With r²SCAN on r²SCAN+rVV10 geometries, we obtain for a surface Ru atom (bonded to 6 Al and 4 Ru, and to Si of the adsorbate; 0.1 Å above the adsorbate-free surface's top heavy atom; one of 2 alike) beside intact adsorbed SiF2 on bare RuAl (110) substrate (adsorption density 1.00 nm⁻²) a Bader charge of Ru (ground state) of -1.89 e and a Bader charge of Ru (with the core hole, counting its charge) of -1.74 e.
Calculations on Ru(0001) with adsorbed CNC(CH2)NC with optB88-vdW//rev-vdW-DF2 (remark: the same calculation in rev-vdW-DF2 missed its lab check) yield a formation energy (against CH4(g), NH3(g) and H2(g)) of 5.37 eV.
Calculations on Al on Si's site next to interstitial O in β-Si3N4 (P63/m) (charge +1, spin 1, about C1 symmetry, nucleus: Si with 4 N at 1.72 to 1.74 Å, 3.49 Å from the atom with the most spin) with PBEsol on HSE06 geometries yield a net spin on the atom (in its Voronoi cell) of 0.007 electrons.
Calculations on the aqueous cleavage of the Si-O bond of SiF-O at a corner of the cage Si4O6, whose other corners bear H (a cluster model of SiO2) by HF2⁻ (3 further explicit waters, etchant at 1 mol/L, a second alternative to the lowest path found, associative path) with r²SCAN-D4/SMD//B3LYP-D4 (remark: this method missed its lab check) yield a Gibbs energy barrier at 25 °C (largest rise from the reactants or any minimum reached first) of 30.2 kJ/mol.
With LAK on r²SCAN geometries, we obtain for an In atom (with a share of the trapped electrons; neighbours O at 2.10, 2.12, 2.18 and 2.34 Å; nearest metal In at 2.93 Å; 1.58 Å from the defect) at an O vacancy holding one H (charge -1; as H on metal; the missing O was bonded to 2 In, 1 Ga and 1 Zn; nearest metals In at 1.6 Å, In at 2.0 Å, Zn at 2.2 Å, Ga at 3.3 Å and Ga at 3.4 Å) in amorphous-phase InGaZnO4 (remark: such values missed their lab check, which had only other elements; a learned potential made the glass; metals trap two of the electrons, and in HSE06 such forms are almost never as stable as charge +1) a quadrupole coupling C_Q of ¹¹⁵In of 249 MHz and a field-gradient asymmetry η of 0.25.
Calculations on Pca2₁ ZrO2 with 6.25% Ge on the cation sites (film orientation (001), biaxial strain -3%, one Zr30Ge2O64 SQS, switching path: uniform, polar ↔ spacer layer swap) with PBEsol (remark: the same calculation in r2SCAN+rVV10 missed its lab check; real films switch at far lower fields) yield an intrinsic coercive field from the path's steepest slope (forward) of 7.3 MV/cm and an intrinsic coercive field from the path's steepest slope (backward) of 7.3 MV/cm.
Calculations on a C atom (bonded to 3 H and Al; C-Al 1.94 Å) of intact adsorbed AlMe2(OiPr) on dried amorphous SiO2, with strained, exposed Si and 1.4 free OH per nm² (coverage 0.69 per nm²) with PBEsol ΔSCF on r²SCAN+rVV10 geometries (remark: not checked against measurements; one small patch, and a learned potential made the glass; the surface is metastable, as it has a lower form; at best metastable, as a reacted form is lower) yield a core-level C 1s binding-energy shift (relative to C bonded to 3 H and Al in gaseous AlMe2(OiPr)) of -0.78 eV.
With PBE0-D3(BJ)/SMD//B3LYP-D4, we obtain for the aqueous reaction Sn(OH)3-OSi(OH)3 + H3PO4 (Sn–O cleavage, Sn silicate cluster model) (plus 3 explicit H2O, etchant conc. 1 M, route beginning with attachment of the incoming group to the metal) (remark: this method missed its lab check; the vibrations don't confirm a saddle; the metal has fewer neighbors than in many solids, so may react far more easily than its film; the metal may hold too few waters; ωB97M-V's barriers on metals are below measured ones; forms with a further bridge, which can be much lower, were left out) a Gibbs energy barrier at 25 °C (largest rise from the reactants or any minimum reached first) of 48.3 kJ/mol and a log10 of the Eyring rate per bond in s⁻¹ (25 °C, 1 mol/L of etchant) of 4.3.
With B3LYP-D4/C-PCM, we obtain for the intermediate in the aqueous cleavage of the Si-O bond of Si(CH3)(OCH3)(CH2OC(O)(C(CH3)(=CH2)))-OCH3 by OH⁻ (3 further explicit waters, etchant at 1 mol/L, associative path; at this point: adduct) a Si-O distance (bond to the leaving group) of 1.867 Å.
With HSE06-D3(BJ)//r²SCAN+rVV10, we obtain for the etch step (*Si)3Si(OH) + HF(g) → (*Si)3SiF + H2O(g) (HF replacing OH) on Si(111), with one OH on each top Si atom (lateral cell area of 1.15 nm²) (remark: not checked against measurements) an adsorption energy before reaction (negative if bound) of -0.73 eV, a reaction energy (from the separated reactants to the separated products) of -0.27 eV, a reaction energy (from the separated reactants to the adsorbed products, before desorption) of -0.51 eV and a desorption energy of the gaseous product of 0.24 eV.
Calculations on tetragonal Pt2CuIn (P4/mmm, #123) (single-crystalline, (001) top surface, I ∥ [100], specularity parameter p = 0 at all surfaces) with r²SCAN + a Boltzmann size-effect model (remark: not checked against measurements; its bulk resistivity comes from a calculation that missed its lab check) yield a square-wire resistivity at 295 K (5 nm wide) of 42.0 μΩ cm, a square-wire resistivity at 295 K (10 nm wide) of 26.2 μΩ cm and a square-wire resistivity at 295 K (20 nm wide) of 17.7 μΩ cm.
With HSE06, we obtain for Co on Ga's site in beta-Ga2O3 (C2/m) (charge -1, spin 3/2, on the Ga site with 6 O at a mean 2.00 Å, about Cs symmetry, nucleus: Ga with 4 O at 1.84 Å, 3.26 Å from the atom with the most spin) a quadrupole coupling eQVzz/h of ⁶⁹Ga of -19.8 MHz, a field-gradient asymmetry η of 0.80, a net spin on the atom (in its Voronoi cell) of 0.001 electrons and a net p spin on the atom (in its PAW sphere) of 0.001 electrons.
Calculations on a C atom (bonded to 3 H and N; one of 3 alike) of intact adsorbed NMe3 on bare NiAl (110) substrate (adsorption density 1.08 nm⁻²) with r²SCAN ΔSCF on r²SCAN+rVV10 geometries (remark: not checked against measurements) yield an initial-state part of the C 1s shift (relative to C bonded to 3 H and N in gaseous NMe3, after adding the adsorbate-free surface's work function) of 1.70 eV.
With ωB97X-D3(BJ), we obtain for gas-phase silyl group transfer between TaF5 and SiH2Cl2 producing Ta(SiHCl2)F4 and HF a Ta-F distance (reacting bond in the first reactant) of 1.85 Å, a Ta-F Mayer bond order (reacting bond in the first reactant) of 1.07, a Hirshfeld charge on the Ta in the first reactant of 1.04 e, a H-Si distance (reacting bond in the second reactant) of 1.47 Å and a H-Si Mayer bond order (reacting bond in the second reactant) of 0.94.
Calculations on gaseous AuMe2 (name: dimethylgold) with ωB97M-V//ωB97X-D3(BJ) yield a C 2p share of the extra electron's orbital in the relaxed anion of 63 %, a Au 6s share of the extra electron's orbital in the relaxed anion of 16 %, a Au 5d share of the extra electron's orbital in the relaxed anion of 12 %, a C 2s share of the extra electron's orbital in the relaxed anion of 6 % and a root-mean-square radius of the extra electron's orbital in the relaxed anion of 1.9 Å.
Calculations on the reaction TaCp(CO)* → Ta(Cp)* + CO* on Si-terminated TaSi2(10-12) with r²SCAN+rVV10//rev-vdW-DF2 (remark: this method puts whole depositions too far uphill; the surface itself rearranges) yield a reaction energy (each species adsorbed separately) of -0.12 eV.
With binary-encounter-Bethe (BEB) theory on Hartree-Fock orbitals with an ωB97M-V threshold, we obtain for gaseous Si(vinyl)3 (name: trivinylsilicon) (remark: not checked against measurements) an electron-impact ionization rate coefficient (Maxwellian electrons, kT = 2 eV) of 1.1e-15 m³/s, an electron-impact ionization rate coefficient (Maxwellian electrons, kT = 3 eV) of 6e-15 m³/s, an electron-impact ionization rate coefficient (Maxwellian electrons, kT = 5 eV) of 3e-14 m³/s and an electron-impact ionization rate coefficient (Maxwellian electrons, kT = 10 eV) of 1.4e-13 m³/s.
Calculations on the aqueous cleavage of the Si-H bond of Si(GeH3)2(SiH3)-H (a cluster model of SiGe) by HF2⁻ (3 further explicit waters, etchant at 1 mol/L, associative path) with ωB97M-V/C-PCM//B3LYP-D4 (remark: this method missed its lab check; the change with temperature is unreliable) yield a log10 of the Eyring rate per bond in s⁻¹ (80 °C, 1 mol/L of etchant) of -1.9.
Calculations on a Si-on-vanadium antisite (Si_V) in hexagonal vanadium disilicide (P6_222, #180) with r2SCAN yield a relaxation volume (243-site supercell) of 3.7 Å³, a distance from the defect atom to the nearest Si atom of 2.43 Å, a displacement of the Si defect atom from the center of its site of 0.45 Å and a Bader charge of the Si defect atom of -0.05 e.
Calculations on the reaction Mo((CH3)3CN)2(N(CH3)2)2(g) + 3/4 NH3(g) → Mo(s) + 5/2 CH3C(CH3)NH(g) + 2 HN(CH3)2(g) + 1/4 CH3CN(g) with ωB97M-V with measured sublimation enthalpies (remark: this method missed its lab check) yield a reaction enthalpy at 298 K of 0.20 eV.
Calculations on ZrO2:(La,F) in the polar Pca2₁ phase, 3.12% cation-site La and 1.56% anion-site F (zero stress, single Zr31LaO63F SQS, homogeneous polarization switching via Pbcm, O ions crossing the cation planes) with r2SCAN (remark: the same calculation in r2SCAN+rVV10 missed its lab check; real films switch at far lower fields) yield an intrinsic coercive field from the path's steepest slope (forward) of 14.1 MV/cm and an intrinsic coercive field from the path's steepest slope (backward) of 14.1 MV/cm.
With r2SCAN, we obtain for w-Ga0.75Sc0.25N:Al with Al at 8.33% of cation sites (fully relaxed, single Ga32Sc12Al4N48 SQS, single domain) (remark: not checked against measurements) an elastic constant C11 of 303 GPa, an elastic constant C12 of 139 GPa, an elastic constant C13 of 118 GPa, an elastic constant C33 of 267 GPa and an elastic constant C44 of 84 GPa.
Calculations on tungsten substituted for silicon at the (011) twin boundary in MnP-structured NiSi (solute coverage of one atom per 0.66 nm²) with PBEsol (remark: not checked against measurements) yield a segregation energy from a substitutional site in bulk NiSi (negative if bound) (most stable site) of -0.02 eV.
Calculations on the intrinsic stacking fault on (111) in BAs (F-43m) (under 3% compressive strain along the plane's normal, counting the work against that constant stress, repeated every 46 Å) with HSE06 on r²SCAN geometries (remark: not checked against measurements) yield a calculated band gap without the fault of 1.592 eV.